MgAgCl$_{3}$ (P$\bar{3}$1m), -1.2% equibiaxial strain in (11$\bar{2}$0) | PET-MAD-S 1.6 (machine-learned potential) | energy difference ΔE with respect to the unstrained lattice: 0.811 meV atom⁻¹ | mean in-plane stress σ$_{∥}$ (positive = tensile): -0.466 GPa
Pt$_{3}$Ag$_{2}$Cu (P$\bar{3}$m1), uniaxial [11$\bar{2}$0] strain of +2%, laterally clamped | EAM (force field) | energy difference ΔE with respect to the unstrained lattice: 5.653 meV atom⁻¹ | applied uniaxial stress (σ > 0 for tension): 5.993 GPa
SrZrO3 (Pnma), +4.5% shear strain between [010] and [100] | PET-MAD-S 1.6 (machine-learned potential) | energy difference ΔE with respect to the unstrained lattice: 7.985 meV atom⁻¹ | shear stress τ: 4.085 GPa
K$_{2}$HfH$_{6}$ (P$\bar{6}$2m), +1.5% biaxial strain parallel to (0001), zero out-of-plane strain | TM | energy difference ΔE with respect to the unstrained lattice: 1.368 meV atom⁻¹ | mean in-plane stress σ$_{∥}$ (positive = tensile): 1.344 GPa
tetragonal LaNbO$_{4}$, -3% strain applied along the [001] axis | r2SCAN+SOC | energy difference ΔE with respect to the unstrained lattice: 5.503 meV atom⁻¹ | applied uniaxial stress (σ > 0 for tension): -4.194 GPa
Al6As5Sb (P3m1), +3% biaxial strain in the (0001) plane, other dimensions held | GFN1-xTB (tight binding) | energy difference ΔE with respect to the unstrained lattice: 17.56 meV atom⁻¹ | mean in-plane stress σ$_{∥}$ (positive = tensile): 3.860 GPa
Hg$_{2}$Zn$_{2}$Se$_{3}$Te (Cm), +2.4% equibiaxial strain in (001) | Stillinger-Weber (force field) | energy difference ΔE with respect to the unstrained lattice: 7.978 meV atom⁻¹ | mean in-plane stress σ$_{∥}$ (positive = tensile): 1.963 GPa
Mg4Se3Te (Cm), -0.5% uniaxial strain along [010] | DFT (r2SCAN) | energy difference ΔE with respect to the unstrained lattice: 0.100 meV atom⁻¹ | applied uniaxial stress (σ > 0 for tension): -0.228 GPa
HfTaPt$_{10}$ (C2/m), -2% equibiaxial strain in (001) | hybrid DFT (HSE06) (remark: doubtful) | energy difference ΔE with respect to the unstrained lattice: 10.77 meV atom⁻¹
rutile GeO$_{2}$ (P4$_{2}$/mnm), under +4.5% shear between [001] and [110] | MS1 | energy difference ΔE with respect to the unstrained lattice: 6.543 meV atom⁻¹ | shear stress τ: 5.500 GPa
Al$_{3}$PAs$_{2}$ (Imm2), -1.5% equibiaxial strain in (001) | DFT (r2SCAN) | energy difference ΔE with respect to the unstrained lattice: 4.060 meV atom⁻¹ | mean in-plane stress σ$_{∥}$ (positive = tensile): -1.995 GPa
K$_{2}$Ba$_{2}$BiSb (P$\bar{4}$m2), -2.25% equibiaxial strain in (100) | CHGNet 0.3.0+D3(BJ) (machine-learned potential) | energy difference ΔE with respect to the unstrained lattice: 2.151 meV atom⁻¹ | mean in-plane stress σ$_{∥}$ (positive = tensile): -0.403 GPa
ScAlN2 (Pmmn), -1.5% uniaxial strain along [100] | DFT (r2SCAN) | energy difference ΔE with respect to the unstrained lattice: 3.598 meV atom⁻¹ | applied uniaxial stress (σ > 0 for tension): -7.659 GPa
Fr$_{2}$Tl$_{2}$I$_{3}$Br (Pm), -1% strain applied along the [001] axis | DFT (PBEsol) | energy difference ΔE with respect to the unstrained lattice: 0.112 meV atom⁻¹ | applied uniaxial stress (σ > 0 for tension): -0.079 GPa
AuIn$_{3}$As$_{2}$Te$_{2}$ (P$\bar{4}$m2), under +2.25% shear between [110] and [001] | DFT (LDA) | energy difference ΔE with respect to the unstrained lattice: 1.276 meV atom⁻¹ | shear stress τ: 0.603 GPa
GaAl2P2As (P3m1), +0.75% biaxial strain in the (0001) plane | DFT (PBEsol) | energy difference ΔE with respect to the unstrained lattice: 1.218 meV atom⁻¹ | mean in-plane stress σ$_{∥}$ (positive = tensile): 1.308 GPa